{"compound": "I⁻ production by DEA to gas-phase CoOI with CoO as the neutral fragment", "method": "r²SCAN-D4//ωB97X-D3(BJ)", "remark": "not checked against measurements", "thermodynamic threshold (T = 0 K) [eV]": 0.02}
{"compound": "fragmentation of an isolated MgI(OH) molecule into MgI⁻ and OH upon electron attachment", "method": "PBE0-D3(BJ)//ωB97X-D3(BJ)", "remark": "not checked against measurements", "thermodynamic threshold (T = 0 K) [eV]": 2.66}
{"compound": "electron-impact ion-pair formation from gas-phase AlH2(NH2) yielding AlH2⁺ and NH2⁻", "method": "B2GP-PLYP-D3(BJ)//ωB97X-D3(BJ)", "remark": "not checked against measurements", "thermodynamic threshold (T = 0 K) [eV]": 11.04}
{"compound": "gas-phase ion-pair formation e⁻ + AsH2(OiPr) → AsH2⁻ + OiPr⁺ (rearranged) + e⁻", "method": "PBE0-D3(BJ)//ωB97X-D3(BJ)", "remark": "not checked against measurements", "thermodynamic threshold (T = 0 K) [eV]": 7.20}
{"compound": "gas-phase dissociative ionization e⁻ + GeMe3(CF3) → GeMe3 + CF3⁺ + 2 e⁻", "method": "r²SCAN-D4//ωB97X-D3(BJ)", "remark": "not checked against measurements", "thermodynamic threshold (T = 0 K) [eV]": 12.41}
{"compound": "the gas-phase dissociative ionization e⁻ + RuHCl2 → RuCl2 + H⁺ + 2 e⁻", "method": "r²SCAN-D4//ωB97X-D3(BJ)", "remark": "not checked against measurements", "thermodynamic threshold (T = 0 K) [eV]": 16.06}
{"compound": "gas-phase dissociative electron attachment e⁻ + Ti(MeCp)Br3 → TiBr3 + MeCp⁻", "method": "r²SCAN-D4//ωB97X-D3(BJ)", "remark": "not checked against measurements", "thermodynamic threshold (T = 0 K) [eV]": 1.72}
{"compound": "gas-phase dissociative electron attachment e⁻ + tBuNH2 → CH3C(CH2)(CH3)NH2 + H⁻", "system": "parent molecule: tert-butylamine", "method": "B2GP-PLYP-D3(BJ)//ωB97X-D3(BJ)", "remark": "not checked against measurements", "thermodynamic threshold (T = 0 K) [eV]": 3.72}